{"compound": "Ba₂Ag₁₂In₇", "space_group": "P6̄, no. 174", "method": "r²SCAN", "formation energy per atom [eV/atom]": -0.2}